crystal  case  functional  remark  result
antipolar o-HfO2 (Pbca) with 3.12% Ca cation substitution compensated by 1.56% vacancies on the O sublattice  clamped to the polar phase's (111) plane at -1% biaxial strain, in its own lowest orientation, one quasi-random Hf31CaO63 cell  r²SCAN+rVV10  -  volume/cation 32.81 Å^3; average in-plane stress (positive = tensile, negative = compressive) -2.9 GPa
wurtzite-structure ZnO with an overall cation-site Mg fraction of 50% and the dopants placed only in every other basal plane  stress-free, Zn24Mg24O48 cell, uniform polarization reversal through the layered hexagonal structure  r²SCAN+rVV10  -  VTS per cation 22.71 Å^3; c/a (TS) 1.362; calculated E_gap (at the transition state) 2.3 eV
w-ZnO:Be with Be at 33.3% of cation sites  stress-free, one quasi-random Zn32Be16O48 cell  r²SCAN+rVV10  -  volume/cation 19.75 Å^3; c/a ratio 1.608; average internal cell parameter u, in units of c 0.3792
polar Pca2₁ ZrO2 containing Sr on 3.12% of cation sites together with compensating O-site vacancies on 1.56% of O sites  (111) film at +1% biaxial strain, one quasi-random Zr31SrO63 cell  r²SCAN+rVV10  -  volume/cation 34.54 Å^3; mean anion polar displacement (fluorite reference) 0.271 Å; average in-plane stress (positive = tensile, negative = compressive) 3.2 GPa
polar orthorhombic (Pca21) Hf0.5Zr0.5O2 with Al on 12.5% of the cation sites, Ti on 6.25% of the cation sites and compensating vacancies on 3.12% of the O sites  stress-free, one quasi-random Hf13Zr13Al4Ti2O62 cell  r²SCAN+rVV10  a more distorted form of the stress-free polar phase is lower  volume/cation 32.98 Å^3; mean anion polar displacement (fluorite reference) 0.158 Å
Si-doped polar orthorhombic ZrO2 (Pca2₁) with Si on 6.25% of cation sites  (001) film at -3% biaxial strain, one quasi-random Zr30Si2O64 cell, uniform polarization reversal through the tetragonal structure  r²SCAN+rVV10  the tetragonal structure is distorted  VTS per cation 32.57 Å^3; calculated E_gap (at the transition state) 4.2 eV
polar Pca2₁ Hf0.5Zr0.5O2 containing Er on 12.5% of cation sites together with compensating O-site vacancies on 3.12% of O sites  stress-free, one quasi-random Hf14Zr14Er4O62 cell, uniform polarization reversal with the polar and spacer layers swapping roles  r²SCAN+rVV10  4f levels left out  VTS per cation 34.20 Å^3; calculated E_gap (at the transition state) 4.1 eV
calcium and titanium co-doped AlN, rocksalt phase, at 12.5% and 12.5% of the cation sites, respectively  stress-free, one quasi-random Al36Ca6Ti6N48 cell  r²SCAN+rVV10  -  volume/cation 18.29 Å^3